1. β-Si3N4(0001) with 6.0 Si-H and 6.0 NH per nm², recoil ejection of NH from the surface, outward momentum normal to the surface imparted to the entire NH moiety, attached via 2 N–Si bonds with its N lying 1.22 Å beneath the topmost atom, 1.50 nm² simulation cell, 0 K: r²SCAN molecular dynamics (remark: not checked against measurements) outward E_kin of NH after escape (estimate for 11.21 eV recoil) 0.21 eV, outward E_kin of NH after escape (estimate for 11.89 eV recoil) 1.72 eV, outward E_kin of NH after escape (estimate for 13.29 eV recoil) 3.81 eV